Q: What does r2SCAN give for the point defect As_i in CuAu-I ordered As2GaIn (In and Ga in alternate (001) planes (the real alloy is mostly random), charge +1) (remark: such values missed their lab check; one k-point can split like atoms by about 0.3 eV)?
A: The initial-state As 3d core-level binding energy shift relative to the pristine crystal for an atom 1.2 Å from the defect center is 0.62 eV, the initial-state As 3d ΔBE referenced to the defect-free host (1 atom, distance to defect center 2.8 Å, algebraic minimum over 2 nonequivalent sites at that distance) is 0.19 eV, the As 3d BE shift vs. defect-free bulk in the initial-state approximation (single atom 2.8 Å from the defect centre, higher-valued of 2 environments at this distance) is 0.58 eV, the initial-state As 3d core-level binding energy shift relative to the pristine crystal for an atom 2.9 Å from the defect center is 0.46 eV, the initial-state As 3d core-level binding energy shift relative to the pristine crystal for an atom 3.1 Å from the defect center is 0.36 eV and the initial-state As 3d core-level binding energy shift relative to the pristine crystal for an atom 4.6 Å from the defect center is 0.21 eV.

Q: What does transition-state theory on r2SCAN-D4//PBE0-D3(BJ) give for the gas-phase reaction InH2(OiPr) → InH2(OH) + propene (remark: not checked against measurements)?
A: The log10(k∞/s⁻¹) at 200 °C is -12.5, the log10(k∞/s⁻¹) at 300 °C is -7.9 and the log10(k∞/s⁻¹) at 400 °C is -4.6.

Task: estimate the RPBE result for cubic Cu (Fm-3m) (in uniaxial strain normal to (110), lateral lattice held) (remark: not checked against measurements; in r2SCAN an instability sets in before the peak).
Answer: ideal strength with lateral strains fixed at zero (first peak in true stress) 17.2 GPa and nominal tensile strain at the stress maximum 40.5 %

Task: estimate the rev-vdW-DF2 result for pseudomorphic Re on Ti(0001) (remark: the same calculation in r2SCAN+rVV10 missed its lab check on wetting; the slab's magnetism may be an artefact; a layer relaxed to another structure in this method).
Answer: energy per atom to add ML 3, referenced to strain-free bulk metal 0.26 eV

Task: estimate the HISS result for an O2 molecule at an interstitial site in amorphous InGaZnO with an In:Ga:Zn ratio of 5:1:6 (remark: a learned potential made the glass; not checked against measurements, and a related check on crystals missed).
Answer: SD of ε(0/-2) over sites next to voids 0.23 eV, SD of ε(0/-1) over sites next to voids 0.09 eV and SD of ε(-1/-2) over sites next to voids 0.42 eV

Q: What does r2SCAN+rVV10 give for P42/nmc-phase HfO2 whose cation sites are 9.38% Be and whose O sites are 4.69% vacant, the vacancies compensating the dopant (stress-free, one quasi-random Hf29Be3O61 cell) (remark: the tetragonal cell is distorted, and is tetragonal only on average)?
A: The Bader charge of Be (average) is 1.76 e, the Bader charge of Hf (average) is 2.73 e and the Bader charge of O (average) is -1.38 e.

Task: estimate the r2SCAN+rVV10//rev-vdW-DF2 result for the H-transfer step from adsorbed SiHCl to the W(110) surface, SiHCl* → SiCl* + H* (remark: not checked against measurements).
Answer: reaction energy for separately adsorbed reactants and products -0.56 eV

Task: estimate the B2GP-PLYP-D3(BJ)//ωB97X-D3(BJ) result for the gas-phase dissociation Ru(CO)3(NMe3) → Ru(CO)2(NMe3) + CO (remark: not checked against measurements).
Answer: BDE at 0 K 1.74 eV

Task: estimate the r2SCAN+rVV10 result for CoCp(CO)2 adsorbed on Si(111), with one H on each top Si atom (coverage 0.87 per nm², intact).
Answer: d_min(Co_ads···H_surf), nonbonded 3.31 Å, maximum adsorption-induced Co–C bond length change -0.037 Å and largest-magnitude change in C-C bond length on adsorption (signed) -0.037 Å

Task: estimate the r2SCAN with semicore states result for an O atom (bonded to 2 In and 2 Zn at 2.00 to 2.33 Å) in amorphous In-Zn oxide (In:Zn = 1:2) (defect-free, quenched sample 1) (remark: such values missed their lab check; a learned potential made the glass).
Answer: ¹⁷O QCC (C_Q) 2.37 MHz

Q: What does HSE06 ΔSCF on r2SCAN+rVV10 geometries give for a C atom (bonded to 2 H and C, and to O of the surface) of intact adsorbed C2H4 on amorphous InGaZnO4 with 6.9 OH groups/nm² (coverage 0.86 per nm²) (remark: not checked against measurements; one small patch, and a learned potential made the glass; the surface is metastable, as it has a lower form; a bond of the surface opens)?
A: The C 1s BE shift (reference: C attached to C and 2 H in C2H4 vapor) is 0.29 eV.

Task: estimate the r2SCAN result for Ta on Si's site in β-Si3N4 (P63/m) (net spin 1 μB at charge 0 and 0 μB at charge -1) (remark: the spin is unsure; a lower electronic state was found; such values missed their lab check).
Answer: Franck–Condon shift dFC in charge state 0, from the geometry of charge state -1 1.23 eV, mean number of phonons emitted (Huang–Rhys factor) on relaxing in charge state 0 from the charge -1 geometry 27, accepting-mode phonon energy ħΩ for charge state 0, along the 0/-1 configuration coordinate 40 meV, Franck–Condon shift dFC in charge state -1, from the geometry of charge state 0 0.95 eV, mean number of phonons emitted (Huang–Rhys factor) on relaxing in charge state -1 from the charge 0 geometry 21 and accepting-mode phonon energy ħΩ for charge state -1, along the 0/-1 configuration coordinate 38 meV

Q: What does ωB97M-V/SMD//B3LYP-D4 give for the first intermediate in the aqueous cleavage of the Si-O bond of SiF3-OPO(OH)2 (a cluster model of phosphosilicate glass) by acid hydrolysis with H3O⁺ (3 further explicit waters, etchant at 1 mol/L, associative path; at this point: adduct)?
A: The bond order (Wiberg) of the Si–O linkage to the departing fragment is 0.63, the IAO charge on the central Si atom is 2.06 e and the IAO charge on the leaving O is -0.97 e.

Q: What does r2SCAN give for substitutional N at the O site in a-InGaZnO with In:Ga:Zn = 5:1:3 (charge -1, as a nitride ion, with N bonded to Ga at 1.88 Å, In at 2.09 Å, In at 2.12 Å, In at 2.18 Å) (remark: a learned potential made the glass)?
A: The harmonic frequency of the defect's highest localized mode with the host clamped is 748 1/cm and the q_Bader of that N is -1.55 e.

Task: estimate the HSE06 on r2SCAN geometries result for an O atom (neighbours In at 2.11 Å (which has 5 O), In at 2.14 Å (6 O), In at 2.18 Å (5 O); 2.56 Å from the defect) at an O vacancy (charge +2; the missing O was bonded to 1 In, 2 Ga and 1 Zn; nearest metals In at 2.2 Å, Ga at 2.2 Å, Ga at 2.4 Å, Zn at 3.1 Å and Ga at 3.2 Å) in amorphous In-Ga-Zn oxide (In:Ga:Zn = 4:2:3) (remark: such values missed their lab check; a learned potential made the glass; the structure isn't a minimum in HSE06).
Answer: ¹⁷O QCC (C_Q) 5.07 MHz and asymmetry ηQ of the quadrupole coupling tensor 0.47

Task: estimate the r2SCAN+rVV10 + harmonic transition-state theory on rescaled rev-vdW-DF2 geometries and vibrations result for inward diffusion of O at the Si-terminated MnP-type RhSi(011) surface (axes b < a < c, 1.3 O atoms/nm², from its most stable site up to 2.15 Å deep to that 2.15 to 4.3 Å deep) (remark: not checked against measurements).
Answer: log₁₀ rate constant (s⁻¹) at 200 °C 9.1, log₁₀ rate constant (s⁻¹) at 300 °C 9.8 and log₁₀ rate constant (s⁻¹) at 400 °C 10.2